Q: What does MACE-MPA-0 (machine-learned potential) give for a neutral Zr vacancy (site 1 of 3) in Zr5CN4 (Immm) (30-atom cell, from the pure elements)?
A: The E_form is 3.38 eV.

Task: estimate the r²SCAN result for Ag replacing Au (7-fold site) in Sn2Au4Sb (P21/m) (1 in 16).
Answer: substitutional energy 0.41 eV

Q: What does r²SCAN give for a two-dimensional crystal of AsP5?
A: The computed largest E_g near the Fermi energy is 1.176 eV and the computed ε(lowest unoccupied) − ε(highest occupied) is 1.176 eV.

Q: What does MS-B86bl give for the (100) surface of IrRh3 (I4/mmm) (5.7 Å film) (remark: doubtful: it includes the strain energy of another functional's geometry)?
A: The surface energy σ is 2.80 J/m2.

Task: estimate the vdW-DF-cx result for Ga replacing In in ordered In0.8Al0.2As (I-4) (1 in 16) (remark: doubtful: it includes the strain energy of another functional's geometry).
Answer: substitutional energy -0.16 eV

Task: estimate the HSE06 result for Pb4CdS5 (Immm).
Answer: mass density 7.227 g/cm^3, mean nearest-neighbour (NN) spacing 2.848 Å, unit cell dimension a 4.113 Å, b lattice parameter 5.923 Å, c-axis length 20.78 Å and mean separation ⟨d⟩ between sulfur and its 6 closest neighbors 2.939 Å

Q: What does PBEsol give for the (100) surface of Bi2Sc2La2P (I4/mmm) (12.1 Å film)?
A: The work function is 3.28 eV.

Q: What does HSE06 give for a neutral Y vacancy in NaYCoWO6 (P21) (40-atom cell)?
A: The computed ε(lowest unoccupied) − ε(highest occupied) is 1.444 eV, the total spin moment m_s of the cell is 15 Bohr magnetons and the highest spin moment of any atom is 3.161 Bohr magnetons.

Q: What does PBEsol give for the (110) surface of MgTiIrAl (F-43m) (13.1 Å film)?
A: The work function is 4.13 eV.

Task: estimate the PBEsol result for La2Pt8NiPd (P-6m2).
Answer: computed bandgap energy 0.00 eV

Q: What does PBEsol give for Sc replacing Te in a sheet of Te2As2Se (1 in 24)?
A: The total spin moment m_s of the cell is 0.970 Bohr magnetons and the highest spin moment of any atom is 0.163 Bohr magnetons.

Q: What does PBEsol give for Ge replacing Ga (9-fold site) in Ga5Mn (I4/mcm) (1 in 20)?
A: The substitutional energy is -0.07 eV.

Q: What does r²SCAN give for the (11-20) surface of Ni2CoSr (R-3m) (4.0 Å film)?
A: The electronic density of states near the Fermi level (within about 0.2 eV) is 0.714 states/eV per atom, the spin polarisation near the Fermi level is -47.86 % and the highest spin moment of any atom is 2.055 Bohr magnetons.

Q: What does r²SCAN give for Bi replacing Nb (site 2 of 2) in TiNb2SiC4 (P3m1) (1 in 8)?
A: The substitutional energy is 4.14 eV.

Task: estimate the r²SCAN+D3(BJ)-ATM result for a neutral Ta-on-Mo antisite (site 3 of 5) in Mo10Ta (C2/m) (33-atom cell, Ta-rich).
Answer: E_form -0.57 eV

Q: What does WC give for GaAlMo4W2 (Pmmm)?
A: The electronic density of states near the Fermi level (within about 0.4 eV) is 0.425 states/eV per atom.